Computed values

optB88-vdW predicts that cubic perovskite BaRuO3 in Pm-3m has a DOS within ~0.2 eV of EF of 0.659 states/eV per atom, a spin polarization around the Fermi energy of 1.21 % and a maximum spin magnetic moment on a single atom of 0.865 μ_B. PBE gives Sr2GeSi2O8 in P4bm a calculated density of 4.014 g cm⁻³, an avg. NN distance rNN of 1.795 Å, an a of 8.289 Å and a length of lattice vector c of 5.202 Å. MACE-MPA-0 (machine-learned potential) predicts that Pb₃Ga in P6₃/mmc, no. 194 (+2% biaxial strain in the (0001) plane) has an elastic strain energy of 3.224 meV per atom and an average in-plane normal stress (+ tensile, − compressive) of 0.841 GPa. r2SCAN gives Ti2MoNbRu4 in Pmmm a volume of 14.8 Å³ per atom.